Simulation summary

At the SevenNet-l3i5 (machine-learned potential) level, PbGe2F6 [C2/m, No. 12] (remark: doubtful: it relaxed to a cell whose proportions differ from the given one's by over 8%) shows an E_f of -2.2 eV/atom. According to DFT (PBEsol), CaMn3SiGe3O12 [R-3, No. 148] (on the lattice of CaCu3SiGe3O12) has a maximum local spin moment of 4.193 μ_B. At the DFT (PBEsol) level, Nb3Pt4 [I4/mmm, No. 139] shows a V/N of 16 Å³ per atom. According to HSE06 hybrid DFT, Sc3Ni2Cu [P-3m1, No. 164] (-2.4% biaxial strain in the (0001) plane, other dimensions held) has an electronic density of states near the Fermi level (within about 0.4 eV) of 0.514 states/eV per atom, a strain energy of 15.19 meV per atom and an average in-plane normal stress (+ tensile, − compressive) of -6.560 GPa.